With r2SCAN+rVV10, we obtain for the reaction Sn(Me2amd)* + 3 F* → Sn vacancy + SnF3(Me2amd)(g) (Me2amd = N,N'-dimethylacetamidinate) at a top Sn atom (originally bonded to 6 F) on SnF4(001) (1.65 nm² cell) (remark: not checked against measurements) a desorption energy (E_des) of the etch product of 4.69 eV.
With rev-vdW-DF2//r2SCAN+rVV10, we obtain for the reaction Ga(OCH3)3* + 3 H* (on O) → Ga vacancy holding 3 H + Ga(OCH3)3(g) at a top Ga atom (originally bonded to 3 O) on adsorbate-free β-Ga₂O₃(010) (A = 1.37 nm² per surface cell) (remark: not checked against measurements; the surface is metastable, as it has a lower form) a desorption energy (E_des) of the etch product of 4.29 eV.
Calculations on the reaction In(NMe2)3* → In vacancy + In(NMe2)3(g) at a top In atom (originally bonded to 3 O and 3 F) on fluorinated bixbyite In₂O₃(111) with 3.4 F/nm² (A = 1.78 nm² per surface cell) with HSE06-D3(BJ)//r2SCAN+rVV10 (remark: not checked against measurements; a state may be metastable) yield a desorption energy (E_des) of the etch product of 4.78 eV.
With rev-vdW-DF2//r2SCAN+rVV10, we obtain for the reaction Co(acac)2* + 2 H* (on O) → Co vacancy holding 2 H + Co(acac)2(g) at a top Co atom (originally bonded to 5 O) on CoO(100) at zero adsorbate coverage (A = 1.42 nm² per surface cell) (remark: not checked against measurements; a structure isn't fully relaxed; another spin state is close in energy; its electronic state is in doubt) a desorption energy (E_des) of the etch product of 1.85 eV.
With r2SCAN+rVV10, we obtain for the reaction Cu(py)* + 2 Cl* → Cu vacancy + CuCl2(py)(g) (py = pyridine) at a top Cu atom (originally bonded to 4 Cl) on CuCl₂(001) (A = 1.67 nm² per surface cell) (remark: not checked against measurements; a lower magnetic state may exist; a state may be metastable) a desorption energy (E_des) of the etch product of 2.39 eV.
With HSE06-D3(BJ)//r2SCAN+rVV10, we obtain for the reaction Al(py)2* + 3 F* → AlF3(py)2(g) (py = pyridine) at the added Al atom (originally bonded to 5 F) on (011̄2) face of α-AlF₃ after addition of one AlF₃ formula unit (A = 1.92 nm² per surface cell) (remark: not checked against measurements; a state may be metastable; crowded by its periodic images) a desorption energy (E_des) of the etch product of 3.52 eV.
With HSE06-D3(BJ)//r2SCAN+rVV10, we obtain for the reaction Hf(acac)2* + 2 F* → Hf vacancy + HfF2(acac)2(g) at a top Hf atom (originally bonded to 5 F and 1 O) on F-covered amorphous HfO₂ (6.7 F atoms/nm²) (A = 1.19 nm² per surface cell) (remark: not checked against measurements; a state may be metastable; crowded by its periodic images; one patch of a glass that a learned potential made; the surface is metastable, as it has a lower form) a desorption energy (E_des) of the etch product of 4.14 eV.
Calculations on the reaction Zr(py)* + 4 F* → Zr vacancy + ZrF4(py)(g) (py = pyridine) at a top Zr atom (originally bonded to already come out onto the surface, 6.4 Å from its site, and has 6 F) on fluorinated monoclinic ZrO2(-111), with 18.0 F per nm² (in a rebuilt form of the surface, 1.33 nm² cell) with r2SCAN+rVV10 (remark: not checked against measurements; includes a rearrangement of the surface; the surface has many rebuilt forms, and lower ones may exist; the surface is metastable, as it has a lower form) yield a desorption energy (E_des) of the etch product of 3.14 eV.